MgMn6Sn5Ge (P6mm); PET-OMat-S (machine-learned potential); bulk modulus 83 GPa